{"formula": "W in place of Hf at the 180° domain wall on (010) in polar orthorhombic (Pca21) HfO2", "case": "with the tetragonal pattern reversed and the polar layers in register, which is locally Pbca, charge +2, defect at (0, 0, 0) of the non-polar parent's cell, one defect per 53 Å² of wall", "xc": "r2SCAN+rVV10", "shortest bond length of W at its most favorable position at the domain wall [angstrom]": 1.83, "W Bader charge at the energetically favoured wall site [e]": 3.16, "distance from W to its nearest bonded neighbour in the preferred domain [angstrom]": 1.83, "QTAIM (Bader) net charge of W in its favored domain [e]": 3.16}
{"formula": "W in place of Hf at the 180° domain wall on (010) in polar orthorhombic (Pca21) Hf0.5Zr0.5O2", "case": "with the tetragonal pattern reversed and the polar layers in register, which is locally Pbca, cations ordered in planes that alternate along c, charge +2, defect at (0, 0, 0) of the non-polar parent's cell, one defect per 53 Å² of wall", "xc": "r2SCAN+rVV10", "shortest bond length of W at its most favorable position at the domain wall [angstrom]": 1.83, "W Bader charge at the energetically favoured wall site [e]": 3.15, "distance from W to its nearest bonded neighbour in the preferred domain [angstrom]": 1.83, "QTAIM (Bader) net charge of W in its favored domain [e]": 3.15}
{"formula": "W in place of Ti at the 180° domain wall on (100) in tetragonal BaTiO3", "case": "with a and b clamped to SrTiO3, charge +2, defect at (0.5, 0.5, 0.5) of the non-polar parent's cell, one defect per 65 Å² of wall", "xc": "r2SCAN+rVV10", "shortest bond length of W at its most favorable position at the domain wall [angstrom]": 1.84, "W Bader charge at the energetically favoured wall site [e]": 3.09, "distance from W to its nearest bonded neighbour in the preferred domain [angstrom]": 1.84, "QTAIM (Bader) net charge of W in its favored domain [e]": 3.09}